With PBEsol, we obtain for BaAg2VS4 (space group I222) an enthalpy of formation of -0.89 eV atom⁻¹.
Calculations on the Sn_Co defect (6-fold site) in Hf4Co7Ge6 (space group Im-3m) (1 out of 14) with HSE06 yield a DOS within ~0.4 eV of EF of 0.458 states/eV per atom.